Calculated properties

Formula & Symmetry & Case & Method & Remark & Result & measured \\
\hline
AgAu4In & #12 & - & OFR2 & - & DOS within ~0.2 eV of E_F 0.308 states/eV per atom & - \\
As2Pd2Sr & #139 & - & DFT-r2SCAN & - & DOS within ~0.2 eV of E_F 0.380 states/eV per atom; Hill-averaged shear modulus G_H 37.65 GPa; Young's modulus (Voigt–Reuss–Hill average) 99.02 GPa; elastic stiffness c11 152.4 GPa; elastic stiffness c12 41.43 GPa; elastic stiffness c13 70.32 GPa & - \\
TiIr & Cmcm & - & DFT-PBEsol & - & DOS within ~0.2 eV of E_F 0.870 states/eV per atom; Hill-averaged shear modulus G_H 87.11 GPa; Young's modulus (Voigt–Reuss–Hill average) 233.9 GPa; ΔE (vs. Cmmm phase) 5.66 meV atom⁻¹; Hill-averaged Poisson ratio 0.343; longitudinal sound velocity v_l (polycrystalline) 5.162 km s⁻¹ & - \\
CaGeRu2Si & #107 & - & LAK & - & DOS within ~0.2 eV of E_F 0.322 states/eV per atom & - \\
Ga2Ir & #189 & - & DFT-r2SCAN & - & DOS within ~0.2 eV of E_F 0.285 states/eV per atom & - \\
D019 Fe3Sn & #194 & - & AM05 & - & DOS within ~0.2 eV of E_F 0.670 states/eV per atom; degree of spin polarisation around E_F -13.52 %; maximum spin magnetic moment on a single atom 2.205 μ_B & ordered moment 2.27 μB (D0_19, for Fe, 77 K) \\
Sc5Co4Cu & P4/mmm & - & DFT-PBEsol & - & DOS within ~0.2 eV of E_F 0.522 states/eV per atom & - \\
L12 CrPd3 & #221 & - & WC & not the ground state & DOS within ~0.2 eV of E_F 1.435 states/eV per atom; average Fermi velocity 2.407 10⁵ m/s; degree of spin polarisation around E_F 55.38 %; maximum spin magnetic moment on a single atom 2.733 μ_B & - \\
As3Sc4Se & #65 & - & DFT-r2SCAN & - & DOS within ~0.2 eV of E_F 0.240 states/eV per atom & - \\
ScTiW4 & #216 & in the ScTiFe4 lattice & r2SCAN+rVV10 & - & DOS within ~0.2 eV of E_F 0.480 states/eV per atom & - \\
Se5TeTi3 & #157 & - & GAM & - & DOS within ~0.2 eV of E_F 0.379 states/eV per atom & - \\
ordered Mg0.75Hg0.25O & #123 & - & r2SCAN+rVV10 & - & DOS within ~0.2 eV of E_F 0.042 states/eV per atom & - \\